Computed values

[DFT (r2SCAN)] Cr2PdAg2S6 [C2/m, monoclinic]: ⟨μ_spin(Cr)⟩ including induced moments = 2.92 Bohr magnetons
[DFT (r2SCAN)] Al3CoNb2 [P63/mmc, hexagonal]: ⟨μ_spin(Co)⟩ including induced moments = 1.13 Bohr magnetons
[DFT (r2SCAN)] RuCoBa2O6 [C2/m, monoclinic]: ⟨μ_spin(Ru)⟩ including induced moments = 2.71 Bohr magnetons
[DFT (r2SCAN)] NiMn3 [P63/mmc, hexagonal]: ⟨μ_spin(Mn)⟩ including induced moments = 3.78 Bohr magnetons
[DFT (r2SCAN)] V2NiS4 [C2/m, monoclinic]: ⟨μ_spin(Ni)⟩ including induced moments = 1.53 Bohr magnetons, ⟨μ_spin(V)⟩ including induced moments = 1.76 Bohr magnetons
[r2SCAN+U] CoSrTeO6 [C2, monoclinic]: ⟨μ_spin(Co)⟩ including induced moments = 1 Bohr magnetons
[DFT (r2SCAN)] Os2LiK3O9 [P63/mmc, hexagonal]: ⟨μ_spin(Os)⟩ including induced moments = 0.99 Bohr magnetons
[DFT (r2SCAN)] BaAg2F6 [C2/c]: ⟨μ_spin(Ag)⟩ including induced moments = 1 Bohr magnetons